* Ni2HfRe3O12 (No. 65): DFT-r2SCAN total magnetic moment per atom 0.06 μ_B/atom